Calculated properties

With SCAN, we obtain for SnSiO4 (space group I41md) a cell volume per atom of 9.9 Å^3/atom.